{"compound": "half-Heusler NiPbTi", "space_group": "#216", "method": "r²SCAN", "E_f [eV/atom]": -0.3}
{"compound": "Ge4SiSn7", "space_group": "#156", "method": "PBEsol", "E_f [eV/atom]": 0.1}
{"compound": "RbLiGeF6", "space_group": "P312", "method": "LDA", "E_f [eV/atom]": -3.1}
{"compound": "CGe2Si5", "space_group": "#25", "method": "LDA", "E_f [eV/atom]": 0.2}